- HCOOH adsorbed on Mo(110) precovered with 1.1 PhMe per nm², 1.75 nm² cell: rev-vdW-DF2 (remark: this method missed its lab check on clean surfaces) adsorbate binding energy (negative = attractive) -1.69 eV
- (CH3)2NNH2 on Ru(0001) with 3.1 Me-amd nm⁻² preadsorbed, 1.59 nm² cell, Me-amd: N,N'-dimethylacetamidinate: r2SCAN+rVV10//rev-vdW-DF2 (remark: the same calculation in rev-vdW-DF2 missed its lab check on clean surfaces) adsorbate binding energy (negative = attractive) -0.62 eV
- chd adsorbed on Rh(111) precovered with 11.9 H per nm², 1.01 nm² cell, chd: 1,3-cyclohexadiene: r2SCAN+rVV10//rev-vdW-DF2 (remark: the same calculation in rev-vdW-DF2 missed its lab check on clean surfaces; the slab's lower magnetic state isn't used) adsorbate binding energy (negative = attractive) -2.34 eV, shift in adsorption energy vs. the clean surface (positive if weaker) 0.47 eV
- iPrOH adsorbed on Si(100)-(2×1), with one F on each dimer atom, coverage 0.85 per nm², intact: r2SCAN+rVV10 in VASP (remark: not checked against measurements) electronic adsorption energy ΔE_ads, exothermic negative -0.68 eV
- atomic Cl adsorbed on Al-terminated RuAl(100) precovered with 5.6 Cl per nm², 1.07 nm² cell: r2SCAN+rVV10//rev-vdW-DF2 (remark: the same calculation in rev-vdW-DF2 missed its lab check on clean surfaces; the search may have missed a lower arrangement of the layer) adsorbate binding energy (negative = attractive) -3.74 eV, shift in adsorption energy vs. the clean surface (positive if weaker) 0.46 eV
- IrCp(CO)2 adsorbed on Ir(111) precovered with 1.9 (Cp) per nm², 1.61 nm² cell: rev-vdW-DF2 (remark: this method missed its lab check on clean surfaces; an adsorbate's ring lies on the surface, and has nearly left its metal; the layer has a lower arrangement that the search missed) adsorbate binding energy (negative = attractive) -3.08 eV, shift in adsorption energy vs. the clean surface (positive if weaker) 0.48 eV
- C2H2 adsorbed on bare monoclinic ZrO2(-111), coverage 0.75 per nm², intact: RPBE-D3//r2SCAN+rVV10 electronic adsorption energy ΔE_ads, exothermic negative -0.73 eV
- RuCp2 adsorbed on bare NiSi(010), in the setting Pnma, whose b is the shortest axis, coverage 0.89 per nm², intact: r2SCAN+rVV10 (remark: not checked against measurements; partly dissociated, with a bond stretched by over 18%; the thin slab distorts; the surface is metastable, as it has a lower form) electronic adsorption energy ΔE_ads, exothermic negative -2.29 eV
- HBr adsorbed on bare monoclinic WO3(001), coverage 0.92 per nm², intact: HSE06-D3//r2SCAN+rVV10 (remark: not checked against measurements; at best metastable, as a reacted form is lower in r2SCAN+rVV10) electronic adsorption energy ΔE_ads, exothermic negative -0.58 eV
- SiHMe3 adsorbed on hydroxylated monoclinic HfO2(001), with 7.6 bridging OH per nm², coverage 0.95 per nm², intact: HSE06-D3//r2SCAN+rVV10 (remark: not checked against measurements) electronic adsorption energy ΔE_ads, exothermic negative -0.80 eV
- SiH2I2 adsorbed on Ni-terminated δ-Ni2Si(100) (axes b < a < c) precovered with 5.7 CO per nm², 1.05 nm² cell: r2SCAN+rVV10//rev-vdW-DF2 (remark: the same calculation in rev-vdW-DF2 missed its lab check on clean surfaces; the layer rearranges into a higher form than its reference, and a lower one may exist; it may split as it lands) adsorbate binding energy (negative = attractive) -1.92 eV
- MoI4 on Si-precovered (8.9 nm⁻²), Si-terminated Mo3Si(110), 1.35 nm² cell: RPBE//rev-vdW-DF2 (remark: the same calculation in rev-vdW-DF2 missed its lab check on clean surfaces) adsorbate binding energy (negative = attractive) -0.81 eV